First-principles data

1. low-density non-crystalline InGaZnO4 (mass density 5.24 g/cm³), In atom (neighbours O at 2.07, 2.14, 2.16, 2.20, 2.28 and 2.60 Å; nearest metal Ga at 2.88 Å; 3.92 Å from the defect) at an O vacancy (charge +2; the missing O was bonded to 1 In, 1 Ga and 1 Zn; nearest metals Zn at 2.2 Å, Ga at 3.0 Å, Zn at 3.4 Å, In at 3.4 Å and Zn at 3.4 Å): DFT (r2SCAN) (remark: not checked against measurements; a learned potential made the glass; the structure isn't a minimum in HSE06; includes a lasting rearrangement of the glass; without the cell's charged background, about 0.2 eV higher per unit of positive charge; with the core hole its sign may differ) In 1s XPS binding energy shift (initial-state approximation) referenced to the mean of all In sites in the defect-free film 0.43 eV, In 1s binding energy shift in the initial-state approximation, relative to the same atom without the defect 0.67 eV